{"formula": "am-InGaZnO4", "case": "O atom (neighbours Ga at 1.79 Å (which has 3 O), Zn at 1.94 Å (4 O), Zn at 1.95 Å (4 O); 3.01 Å from the defect) at an O vacancy (charge +1; the missing O was bonded to 2 Ga and 1 Zn; nearest metals Ga at 1.7 Å, Zn at 1.9 Å, In at 2.8 Å, Ga at 2.8 Å and In at 3.4 Å)", "xc": "DFT (r2SCAN)", "remark": "a learned potential made the glass; this form is never the stable one in HSE06", "s contribution to the local spin moment in the PAW sphere [electrons]": 0.005, "l = 1 projected spin population in the atom's PAW augmentation sphere [electrons]": 0.065}